Calculations on Cd1 Hg1 S1 Te1 [P3m1] (-0.5% strain applied along the [0001] axis) with PBE+D3(BJ) yield a ΔE vs. the undeformed cell of 0.136 meV atom⁻¹ and a uniaxial stress (+ tensile, − compressive) of -0.284 GPa.

Calculations on MgCdZnS3 [P3m1] with PBE yield a C13 of 37.72 GPa, a C33 of 103.3 GPa, a C44 of 18.08 GPa, a Poisson's ratio νH in the Hill approximation of 0.336, a longitudinal acoustic velocity (polycrystalline average) of 4.918 km/s and an aggregate shear-wave velocity VS of 2.442 km/s.